Within r²SCAN, V5RhPd4 [P4/mmm] is found to have a per-atom electron population of the occupied V(3d) states of 3.8, an EF-referenced center of mass of the occupied V 3d partial DOS of -1.66 eV, a per-atom electron population of the occupied Rh(4d) states of 8.2, an EF-referenced center of mass of the occupied Rh 4d partial DOS of -3.26 eV, a per-atom electron population of the occupied Pd(4d) states of 9.2 and an EF-referenced center of mass of the occupied Pd 4d partial DOS of -3.82 eV.
trigonal Eu3 Mg1 O9 Ta2 [P-3m1] was studied in r²SCAN, where its per-atom electron population of the occupied O(2p) states equals 5.0 and its DOS-weighted average of E − E_VBM over occupied O 2p states equals -5.63 eV.